Relaxed structures from a DFT study of an O vacancy near the interface of ZrO2/SiO2 on Si(001)

They can include metastable forms and reference structures, such as a clean host or a free molecule. Learned potentials proposed many of the starting structures, and made any amorphous part.

A periodic cell (H8O259Si244Zr66), relaxed in HSE06:
577
Lattice="10.8885 10.8885 0 -10.8885 10.8885 0 1.0815 -0.3679 38.1182" pbc="T T T"
O -2.568 8.105 0.231
O -8.031 13.607 0.171
O 2.862 13.605 0.163
O -2.574 18.997 0.227
Si -1.426 9.259 0.286
Si -6.855 14.732 0.3
Si 4.037 14.73 0.299
Si -1.439 20.158 0.277
Si 1.6 1.718 0.43
Si 2.005 7.044 0.389
Si -6.788 9.373 0.441
Si 1.595 12.616 0.426
Si 2.002 17.925 0.366
Si -3.686 6.965 0.517
Si 4.103 9.382 0.452
Si -3.693 17.859 0.522
Si -1.71 3.566 0.642
Si -3.369 12.696 0.586
Si 7.506 12.679 0.6
Si -1.701 14.469 0.641
Si 0.243 19.031 1.546
Si 0.244 8.14 1.567
Si -8.06 10.931 1.637
Si 2.823 10.939 1.639
Si 3.026 5.452 1.733
Si -2.411 10.903 1.727
Si 8.476 10.899 1.741
Si -5.214 13.663 1.673
Si 5.671 13.663 1.681
Si 3.023 16.341 1.723
Si -2.579 5.379 1.824
Si -5.257 8.184 1.766
Si 5.631 8.189 1.776
Si -2.58 16.274 1.825
Si 0.105 2.75 1.871
Si 0.106 13.644 1.874
Si -1.102 6.788 3.017
Si -9.365 9.524 3.01
Si 1.526 9.528 3.018
Si -6.615 12.259 2.993
Si 4.267 12.261 2.998
Si -1.1 17.683 3.011
Si 1.56 4.149 3.085
Si -6.554 6.791 3.14
Si 4.337 6.792 3.147
Si -3.858 9.567 3.063
Si 7.03 9.566 3.074
Si 1.561 15.042 3.085
Si -1.105 1.285 3.212
Si -3.967 4.101 3.179
Si -1.107 12.174 3.207
Si -3.966 14.99 3.176
Si -7.981 8.183 4.401
Si -2.486 8.161 4.388
Si 2.908 8.185 4.406
Si -5.26 10.91 4.402
Si 5.625 10.912 4.407
Si -7.96 13.62 4.394
Si 2.927 13.624 4.398
Si -2.483 19.048 4.392
Si -2.541 2.702 4.457
Si 0.212 5.48 4.459
Si -10.633 10.826 4.512
Si 0.252 10.83 4.514
Si -2.541 13.591 4.453
Si 0.212 16.374 4.455
Si -5.252 5.461 4.554
Si -5.248 16.348 4.556
Si -1.158 4.085 5.793
Si 4.25 4.074 5.823
Si -3.836 6.831 5.82
Si 1.565 6.839 5.8
Si -6.607 9.537 5.777
Si -1.155 9.492 5.815
Si 4.282 9.538 5.782
Si -3.908 12.247 5.799
Si 6.979 12.247 5.801
Si -9.284 12.252 5.804
Si 1.602 12.255 5.806
Si -1.158 14.976 5.789
Si 4.249 14.964 5.825
Si -3.833 17.717 5.822
Si 1.565 17.728 5.799
Si -1.154 20.38 5.817
Si -2.528 10.881 7.134
Si 8.361 10.881 7.135
Si 0.212 2.721 7.151
Si -2.5 5.444 7.183
Si 2.908 5.466 7.156
Si -5.231 8.186 7.156
Si 0.203 8.152 7.186
Si 5.659 8.186 7.157
Si -7.939 10.9 7.18
Si 2.948 10.902 7.181
Si -5.253 13.611 7.161
Si 0.21 13.613 7.151
Si 5.635 13.613 7.163
Si -2.498 16.331 7.184
Si 2.907 16.356 7.157
Si 0.205 19.041 7.187
Si -1.175 1.357 8.496
Si -3.891 4.078 8.52
Si 1.558 4.109 8.511
Si -6.597 6.806 8.512
Si 4.293 6.805 8.512
Si -9.319 9.524 8.52
Si -3.865 9.542 8.523
Si 1.568 9.524 8.52
Si 7.024 9.541 8.524
Si -1.176 12.247 8.496
Si -6.577 12.261 8.546
Si 4.31 12.262 8.547
Si -3.891 14.965 8.519
Si 1.557 14.999 8.512
Si -1.148 6.802 8.558
Si -1.147 17.69 8.559
Si 2.95 2.779 9.861
Si -5.244 5.442 9.884
Si 0.207 5.437 9.909
Si 5.646 5.441 9.884
Si -7.939 8.177 9.883
Si -2.526 8.172 9.902
Si 2.95 8.176 9.881
Si 8.363 8.172 9.903
Si -5.197 10.907 9.894
Si 0.165 10.865 9.851
Si 5.691 10.907 9.894
Si 11.055 10.864 9.851
Si -2.542 13.592 9.879
Si 8.347 13.592 9.879
Si 2.949 13.668 9.861
Si 0.207 16.325 9.911
Si 1.558 1.375 11.098
Si 1.557 12.264 11.098
Si -1.205 4.08 11.222
Si -3.904 6.811 11.244
Si 1.583 6.816 11.242
Si 6.985 6.81 11.246
Si -6.535 9.528 11.225
Si 4.353 9.528 11.225
Si -1.206 14.969 11.224
Si 1.583 17.705 11.243
Si 4.313 4.101 11.296
Si -1.186 9.535 11.287
Si 9.703 9.534 11.288
Si -3.865 12.243 11.312
Si 7.024 12.243 11.312
Si 4.312 14.99 11.295
Si -7.924 10.97 12.427
Si 2.964 10.97 12.427
Si 0.172 2.65 12.462
Si 0.171 13.538 12.463
Si -2.554 5.459 12.6
Si 2.963 5.513 12.634
Si 0.217 8.17 12.601
Si -2.555 16.347 12.604
Si 2.963 16.401 12.634
Si 0.217 19.058 12.603
Si -5.209 8.174 12.662
Si 5.68 8.174 12.663
Si -2.56 10.846 12.724
Si 8.329 10.846 12.723
Si -5.215 13.616 12.685
Si 5.674 13.616 12.684
Si 1.529 4.04 13.736
Si 1.528 14.929 13.737
Si -9.223 9.601 13.768
Si 1.665 9.601 13.768
Si -1.162 6.814 13.955
Si -6.615 12.201 13.954
Si -1.108 12.208 13.957
Si 4.273 12.202 13.954
Si 9.782 12.208 13.956
Si -1.162 17.703 13.958
Si -6.637 6.916 14.082
Si 4.251 6.917 14.083
Si -3.88 15.007 14.058
Si 7.009 15.007 14.053
Si -3.885 9.474 14.179
Si 7.005 9.474 14.179
Si 2.619 2.518 15.101
Si 0.04 5.177 15.091
Si 2.618 13.407 15.101
Si 0.039 16.065 15.094
Si 0.56 0.182 15.188
Si -2.169 2.964 15.221
Si -7.612 8.775 15.244
Si 3.277 8.777 15.244
Si 0.559 11.07 15.188
Si -2.169 13.851 15.225
Si -5.793 10.4 15.253
Si 5.096 10.401 15.252
Si -5.034 5.762 15.352
Si 5.854 5.764 15.355
Si -2.645 7.842 15.5
Si 8.244 7.843 15.503
O 1.56 1.393 15.627
O 1.56 12.281 15.626
O -1.054 4.082 15.691
O -1.055 14.97 15.693
O -3.825 6.762 15.796
O 7.063 6.763 15.797
H 0.82 5.801 16.181
H 0.82 16.687 16.184
O 3.041 3.322 16.447
O 3.037 14.211 16.448
O 0.32 10.252 16.591
O -2.716 13.09 16.564
O 8.17 13.092 16.559
O 0.321 21.14 16.591
O 2.5 8.666 16.715
H -5.514 10.828 16.654
H 5.375 10.829 16.653
O 2.497 19.549 16.714
O 5.136 5.401 16.771
O 5.137 16.283 16.767
O -1.977 8.096 16.988
O -1.978 18.984 16.992
Si 1.294 9.374 17.565
Si 1.294 20.261 17.564
Si 2.584 3.392 17.997
O -0.845 5.936 18.044
Si 2.582 14.28 17.998
O -4.411 14.435 17.962
O 6.475 14.43 17.967
O 1.07 4.006 18.124
Si -3.019 13.617 18.063
Si 7.87 13.615 18.06
O 1.069 14.896 18.128
O -0.844 16.826 18.051
Si 5.319 4.649 18.18
Si -1.094 7.525 18.237
Si 5.318 15.535 18.178
Si -1.095 18.415 18.242
O 0.345 8.262 18.251
O 0.343 19.153 18.255
O -1.66 3.499 18.529
O -1.661 14.39 18.533
O -8.243 12.804 18.622
O 2.644 12.804 18.623
O 3.828 4.21 18.669
Si -0.385 4.516 18.691
O -8.912 10.272 18.722
O 1.97 10.274 18.726
O 3.826 15.098 18.668
Si -0.385 15.405 18.698
O -3.397 12.411 19.043
O 7.497 12.403 19.035
O -4.954 5.57 19.357
O 5.937 5.569 19.361
Si -8.831 11.651 19.569
Si 2.055 11.654 19.572
O -1.855 7.776 19.675
O -1.857 18.665 19.68
O 0.553 1.242 19.959
O 0.552 12.138 19.964
O -4.244 10.119 20.059
O 6.646 10.113 20.054
O -0.176 4.744 20.267
Si -3.357 11.465 20.338
Si 7.533 11.459 20.332
O -0.175 15.632 20.274
O 9.117 11.141 20.549
O -1.773 11.15 20.555
Si -4.516 5.208 20.877
O -7.954 11.484 20.912
O 2.931 11.485 20.915
Si -4.511 16.095 20.88
Si -0.498 1.026 21.142
Si -0.498 11.921 21.147
O -3.069 4.564 21.157
O -3.065 15.449 21.16
Si -1.683 8.011 21.276
Si -1.687 18.898 21.282
Zr -4.912 8.826 21.376
Zr 5.978 8.823 21.373
O -5.602 15.061 21.522
O 5.281 15.063 21.517
O -4.533 6.676 21.578
O 6.359 6.674 21.584
O -0.511 8.963 21.666
O -3.83 12.128 21.726
O 7.061 12.127 21.716
O -0.514 19.847 21.675
O 3.258 5.775 21.767
O 3.255 16.664 21.768
Zr -1.17 4.476 21.887
Zr -1.167 15.368 21.896
O -0.854 2.416 21.959
O -6.753 8.249 21.971
O 4.14 8.247 21.979
O -0.853 13.309 21.97
O -1.562 6.603 22.127
O -3.032 8.586 22.08
O 7.853 8.588 22.086
O -1.569 17.491 22.133
O 2.861 3.166 22.243
O 2.854 14.055 22.244
Si 3.899 4.384 22.286
O 1.55 7.694 22.261
Si 3.894 15.271 22.285
O 1.548 18.581 22.266
O 0.165 0.289 22.427
O 0.167 11.182 22.43
Si 3.02 7.196 22.481
Si 3.019 18.087 22.48
O -5.505 10.293 22.674
O 5.384 10.293 22.666
Zr -7.747 11.932 22.83
Zr 3.14 11.935 22.833
O 0.395 4.807 23.233
Zr 0.694 9.238 23.215
O 0.397 15.7 23.246
Zr 0.692 20.122 23.222
Zr -3.305 6.653 23.402
O -8.301 9.974 23.375
O 2.589 9.975 23.375
Zr -3.307 17.539 23.415
Zr -4.307 11.762 23.625
Zr 6.579 11.764 23.616
O -6.01 12.832 23.686
O 4.878 12.837 23.68
O 1.607 1.828 23.819
O 1.61 12.718 23.831
O 3.859 4.607 23.938
O -4.415 5.038 23.932
O 3.858 15.494 23.938
O -4.418 15.925 23.949
O -2.031 4.892 24.018
O -2.032 15.778 24.029
Zr -0.452 1.554 24.052
O 3.347 7.218 24.146
O -5.001 7.635 24.14
O 5.884 7.629 24.15
Zr -0.452 12.445 24.061
O -2.474 12.899 24.106
O 8.415 12.901 24.096
O 3.35 18.11 24.146
Zr -6.453 9.22 24.243
Zr 4.44 9.217 24.237
Zr 1.856 3.84 24.253
Zr 1.855 14.731 24.264
Zr -0.462 6.04 24.825
O 0.575 7.848 24.781
Zr -0.466 16.924 24.847
O 0.576 18.732 24.791
O -2.162 7.461 24.871
O -0.245 10.633 24.852
O 10.64 10.636 24.854
O -2.165 18.34 24.886
O -4.659 10.173 25.001
O 6.241 10.172 24.988
Zr 5.033 5.945 25.11
Zr -3.38 14.524 25.148
Zr 7.516 14.526 25.137
Zr 5.04 16.835 25.095
O -7.178 11.209 25.206
O 3.72 11.213 25.2
O 0.117 3.08 25.357
O 0.119 13.973 25.364
O 1.378 5.492 25.555
O -4.311 12.587 25.636
O 6.581 12.587 25.628
O 1.38 16.38 25.572
Zr -6.352 13.086 25.836
Zr 4.543 13.093 25.835
O 2.715 3.029 25.994
O 2.719 13.923 26.011
O 5.601 14.916 26.041
Zr 2.14 7.322 26.138
O 3.711 8.769 26.141
O -5.302 14.913 26.063
Zr 2.148 18.208 26.146
O -7.176 8.772 26.152
O -4.178 6.281 26.447
O 6.698 6.287 26.463
O 3.75 6.036 26.642
O -2.289 9.78 26.637
O 3.766 16.921 26.633
O -1.102 6.013 26.703
O 8.618 9.76 26.651
O -1.108 16.9 26.722
Zr -2.582 7.596 26.882
Zr 8.313 7.578 26.905
Zr -0.366 10.427 26.916
Zr 10.532 10.437 26.922
Zr -4.087 10.664 26.881
Zr 6.824 10.659 26.867
O 1.479 0.793 27.007
O -2.889 3.755 27.039
O 1.29 9.137 27.012
Zr -7.855 10.472 27.049
Zr 3.035 10.472 27.038
O 1.479 11.68 27.014
O -2.9 14.65 27.045
O 1.284 20.02 27.024
O -0.948 1.474 27.173
O -0.949 12.356 27.164
Zr 0.942 2.736 27.259
Zr 0.944 13.623 27.267
O -6.17 11.782 27.476
O 4.721 11.782 27.469
O -4.391 8.839 27.709
O 6.488 8.855 27.709
Zr -4.374 4.917 28.01
Zr -4.379 15.814 28.032
O -0.903 7.958 28.126
O 1.887 6.871 28.192
O 1.934 17.777 28.204
O -0.908 18.813 28.188
O -0.489 3.933 28.332
O -3.624 12.041 28.318
O 7.269 12.034 28.307
O -0.496 14.813 28.321
O 2.265 3.756 28.451
Zr -1.995 13.381 28.542
Zr 8.894 13.385 28.549
O 2.236 14.668 28.481
Zr 3.358 5.476 28.641
O -5.957 14.568 28.621
O 4.928 14.552 28.561
Zr 3.38 16.351 28.633
O -2.848 6.192 28.672
O -2.867 17.085 28.682
Zr -0.918 5.886 28.87
Zr -0.939 16.739 28.924
O -5.66 6.392 28.978
O 5.197 6.408 28.993
O -8.107 9.712 29.043
O 2.807 9.688 29.021
O -0.26 10.343 29.016
O 10.63 10.338 29.018
Zr 0.839 8.529 29.128
Zr 0.834 19.398 29.137
Zr 5.599 12.768 29.345
Zr -5.259 12.796 29.381
O 0.889 1.881 29.542
Zr -5.104 8.321 29.548
Zr 5.774 8.341 29.547
O 0.884 12.782 29.546
O -3.555 14.377 29.574
O 7.304 14.354 29.564
O -5.468 10.482 29.821
O 5.403 10.516 29.823
O -7.14 12.412 30.049
O 3.714 12.42 30.036
O 0.148 6.973 30.261
O 0.206 17.801 30.274
Zr 2.344 2.965 30.36
O -1.635 12.745 30.428
O 9.238 12.737 30.438
Zr 2.317 13.868 30.39
O 2.853 5.109 30.517
O 2.994 15.98 30.533
O -3.507 8.229 30.566
O 7.376 8.228 30.558
Zr -7.254 10.374 30.68
Zr 3.604 10.38 30.681
Zr -0.007 11.375 30.75
Zr 10.882 11.365 30.757
O -1.33 4.623 30.941
O -1.298 15.586 30.905
O 0.931 9.372 31.042
O -6.475 8.467 31.07
O 4.44 8.509 31.081
O 0.865 20.219 31.063
O -4.995 13.381 31.43
O 5.858 13.366 31.415
Zr 7.926 14.134 31.571
Zr -2.872 14.186 31.585
O 1.955 0.852 31.768
O 1.94 11.787 31.789
O 1.077 3.68 31.868
O 1.088 14.765 31.866
Si -3.185 8.432 32.135
Si 7.708 8.406 32.127
O 3.546 3.406 32.208
Si -0.293 4.493 32.16
Si -0.25 15.717 32.188
O -3.821 4.936 32.27
Zr 0.269 7.894 32.322
O 3.528 14.221 32.25
O -3.803 15.84 32.269
Zr 0.256 18.701 32.301
O 2.423 7.216 32.43
O -1.723 7.877 32.396
O -1.002 10.953 32.449
O 2.363 18.056 32.444
O -1.728 18.702 32.376
O -3.433 9.98 32.513
O 7.489 9.952 32.514
O 9.892 11 32.476
Zr 2.537 5.189 32.642
Zr 2.647 16.04 32.637
Si 4.856 13.438 32.694
Si -6.034 13.495 32.677
O 0.352 5.831 32.776
O -2.991 12.639 32.809
O 7.824 12.604 32.817
O -4.383 7.599 32.947
O -7.685 9.849 32.885
O 3.159 9.841 32.872
O 6.514 7.598 32.957
O -6.633 12.019 33.046
Zr -6.866 7.972 33.145
Si 8.422 11.144 33.12
Si -2.461 11.153 33.107
O 4.267 11.967 33.063
O 4.741 5.958 33.151
Zr 4.064 7.976 33.154
Si -8.142 11.381 33.159
Si 2.732 11.372 33.168
O 4.738 16.832 33.176
O -1.089 3.601 33.292
Si 6.385 5.948 33.292
Si -4.494 5.953 33.292
O -1.051 14.637 33.254
O -5.456 14.199 34.031
O 5.44 14.166 34.032
O 0.298 8.71 34.131
O 0.285 19.513 34.118
O 1.927 0.797 34.481
O 1.926 11.691 34.493
O 2.429 5.223 34.601
O 2.28 16.145 34.568
O -3.688 5.845 34.702
O -2.607 10.981 34.728
O 8.27 10.965 34.741
O -3.708 16.723 34.712
Si -0.887 3.439 34.943
Si -0.876 14.384 34.892
O 3.411 7.628 35.007
O 3.351 18.505 34.984
O 0.634 2.882 35.3
O 0.632 13.795 35.28
O -1.627 7.459 35.449
O -2.067 13.428 35.391
O 3.499 2.522 35.525
O -1.251 4.906 35.506
O 3.488 13.435 35.519
O 8.807 13.393 35.461
O -1.25 15.825 35.525
O -1.673 18.364 35.458
Si 1.968 1.944 35.637
Si 2.441 6.466 35.633
Si -0.136 8.135 35.566
Si 1.955 12.854 35.632
Si -5.766 13.681 35.559
Si 5.118 13.667 35.567
Si 2.373 17.36 35.632
Si -0.178 19.024 35.576
Si -2.398 6.055 35.681
Si -3.04 12.172 35.729
O -4.657 12.478 35.696
O 6.21 12.45 35.717
Si -2.424 16.948 35.69
Si 7.824 12.133 35.762
O 0.937 6.987 35.929
O 0.893 17.894 36.008
O -0.086 9.211 36.81
O -5.455 14.676 36.816
O 5.442 14.67 36.813
O -0.129 20.129 36.797
O 1.889 1.236 37.093
O 2.871 5.899 37.094
O 1.877 12.152 37.092
O 2.867 16.778 37.067
O -3.029 5.997 37.175
O -2.695 11.73 37.233
O -3.051 16.888 37.186
O 8.157 11.678 37.264
H -0.155 3.622 37.429
H -5.055 9.584 37.353
H 5.834 9.586 37.361
H -0.143 14.519 37.427
O -6.786 7.874 38.07
O 4.102 7.884 38.093
